Simulation summary

When CuMo₆Se₆ (C2/m) is calculated with r²SCAN+rVV10, the Fermi-level density of states is 0.38 per eV per atom.
When Cs2Li2CdCl6 (C2/m) is calculated with r²SCAN+rVV10, the volume is 28.2 Å3/atom.
When Pd3Te8 (R-3) is calculated with r²SCAN+rVV10, the ρλ product along the least favorable axis is 21.5 ×10⁻¹⁶ Ω m².
When Ca₂SnBr₆ (P3̄1m) is calculated with r²SCAN with spin–orbit coupling, the r2SCAN band gap with spin-orbit coupling is 3.33 eV.
We ran r2SCAN on SrCa2Pt9 (R-3m) and found that its σ_abs/V for a small spherical nanoparticle in water at λ = 400–700 nm is 17 μm²/μm³ and its σ_abs/V for a small spherical nanoparticle in water at λ = 700–1350 nm is 4.0 μm²/μm³.
When Th₇Pt₃ (P6₃mc) is calculated with r2SCAN, the Fermi-level density of states is 1.13 per eV per atom.
We ran r2SCAN on Ta₂Ru₃ (I4/mmm) and found that its unscreened Drude plasma energy is 2.95 eV, its lowest bare plasma energy over all polarisations is 2.09 eV, its lowest plasmon energy is 16.24 eV, its total solar absorptance of an opaque surface is 43 %, its luminous transmittance T_lum for a 10 nm thin film is 15 % and its width of the hyperbolic region is 0.00 eV.
When Mg4In2Bi (I-42d) is calculated with r2SCAN, the real part of the dielectric function at 633 nm is -21 and the imaginary part of the dielectric function at 633 nm is 21.